Simulation summary

(110) Sc<sub>5</sub>RuAl<sub>4</sub> surface (P4/mmm), 9.3 Å thick
functional: optPBE-vdW
remark: doubtful: it includes the strain energy of another functional's geometry
specific surface energy: 1.52 J m-2

NbV<sub>2</sub> (Fd-3m), neutral H<sub>i</sub> defect, Nb-rich limit, 24-atom supercell
functional: DFT-HSE06
remark: doubtful: it includes the strain energy of another functional's geometry
E<sub>f</sub>: -1.03 eV

(100) ZrPt<sub>8</sub> surface (I4/mmm), 8.4 Å thick
functional: vdW-DF3-opt1
vacuum work function: 5.59 eV

MnFe6PtNi8 (I4mm), Co substituting for Fe (site 3 of 6), 16.7% Co
functional: DFT-r2SCAN
density of states within about 0.4 eV of the Fermi energy: 0.628 states/eV per atom
spin polarisation of the electronic states near the Fermi level: -58.04 %
total magnetization of the cell: 26.39 μ_B
maximum atom-resolved spin moment: 3.547 μ_B

LaBi2Sb2 (Cmcm), (100) surface, 6.7 Å film
functional: DFT-PBEsol
mean nearest-neighbor separation: 3.136 Å
z<sub>max</sub> − z<sub>min</sub> of the slab's atomic positions: 4.862 Å
minimum interatomic distance: 3.051 Å

Ta<sub>7</sub>Nb<sub>9</sub> (Pm-3m)
functional: DFT-r2SCAN
density of states within about 0.4 eV of the Fermi energy: 1.368 states/eV per atom

Hf<sub>9</sub>Re<sub>4</sub>O<sub>3</sub> (P6<sub>3</sub>/mmc)
functional: DFT-PBEsol
density of states within about 0.4 eV of the Fermi energy: 0.615 states/eV per atom

SrMgAgZn (R3m)
functional: DFT-PBEsol
density of states within about 0.4 eV of the Fermi energy: 0.548 states/eV per atom

Pd<sub>6</sub>InSb (P4/mmm)
functional: r²SCAN+SOC
density of states within about 0.4 eV of the Fermi energy: 0.401 states/eV per atom

(110) Co<sub>5</sub>CuGa<sub>4</sub> surface (P4/mmm), 8.0 Å thick
functional: DFT-r2SCAN
mean nearest-neighbor separation: 2.457 Å
z<sub>max</sub> − z<sub>min</sub> of the slab's atomic positions: 7.370 Å
minimum interatomic distance: 2.401 Å

CoNi3 (P4/mmm), (110) surface, 6.9 Å film
functional: DFT-r2SCAN
vacuum work function: 4.81 eV

Ba<sub>2</sub>F<sub>2</sub>BrI (P4mm), neutral F<sub>i</sub> defect, 24-atom host supercell, chemical potentials taken from the elemental phases
functional: r²SCAN+D3(BJ)-ATM
E<sub>f</sub>: -1.15 eV

Nb6Ru7 (R-3m), (10-11) surface, 13.1 Å film
functional: HISS
vacuum work function: 4.06 eV

Pd<sub>2</sub>GeO<sub>6</sub> (C2/m)
functional: HSE06+D3(BJ)
calculated E<sub>g</sub>: 2.86 eV

K2TiS3 (C2/c), neutral S vacancy (6-fold site), 24-atom cell, from the pure elements
functional: LAK
remark: doubtful: it includes the strain energy of another functional's geometry
E<sub>f</sub>: 3.08 eV

(110) TiNb<sub>2</sub>Mn<sub>3</sub> surface (P4/mmm), 8.5 Å thick
functional: mBEEF
remark: doubtful
density of states within about 0.2 eV of the Fermi energy: 0.698 states/eV per atom
spin polarisation of the electronic states near the Fermi level: -39.98 %
maximum atom-resolved spin moment: 2.911 μ_B